Calculated properties

At the RPBE level, the C40 NbSi2(0001) / 4 atomic planes of hcp Ru(0001) / C40 NbSi2(0001) junction (lowest layer listed first, matched at 1:3:1 surface cells, strain within 1.6%, close-packed rows parallel) (remark: the same calculation in r2SCAN missed its lab check; an idealized interface) shows a W_ad of the Ru/upper NbSi₂ interface of 4.30 J m-2.